Calculated properties

[DFT (r2SCAN)] Nb4MoO13 [Pm]: formation energy = -2.70 eV per atom
[DFT (r2SCAN)] PoO2 [Pbca]: shear modulus = 36 GPa, Young's modulus = 80 GPa
[DFT (r2SCAN)] Na2PdC2 [P-3m1], (11-20) surface: surface energy = 0.49 J/m²
[r2SCAN+rVV10] Nb3Sb2Te5 [I-43m]: volume = 24.0 Å³ per atom